First-principles data

Within PBEsol on HSE06 geometries, Ga at the Al position complexed with H at an interstitial site (Ga(Al)–H(i)) in sapphire (Al2O3) (charge 0, spin 1/2, about C3 symmetry, nucleus: Al with 6 O at 1.85 to 1.98 Å, 3.67 Å from the atom with the most spin, mean of 3 alike, the lower in isotropic coupling's size of 2 such) (remark: this charge is never the stable one; the isotropic part lacks core polarization) is found to have an isotropic ²⁷Al hyperfine coupling a of 3.69 MHz and an axial ²⁷Al hyperfine coupling b (A∥ = a + 2b) of 0.61 MHz.

S at the N position complexed with the Al vacancy (S(N)–V(Al)) in 2H-AlN (charge 0, spin 1, about Cs symmetry, nucleus: Al with 4 N at 1.87 to 1.89 Å, 1.88 Å from the atom with the most spin, mean of 2 alike) was studied in r2SCAN on HSE06 geometries (remark: the isotropic part lacks core polarization), where its isotropic ²⁷Al hyperfine coupling a equals -14.6 MHz and its axial ²⁷Al hyperfine coupling b (A∥ = a + 2b) equals 0.51 MHz.